Calculations on MgYGaSn (Pmmm, orthorhombic) with HSE06 (remark: doubtful: it includes the strain energy of another functional's geometry) yield a formation enthalpy of -0.54 eV/atom. With r2SCAN+D3(BJ), we obtain for 1T-VSe2 (+1% uniaxial strain along [0001]) an average volume per atom of 20.5 Å³/atom.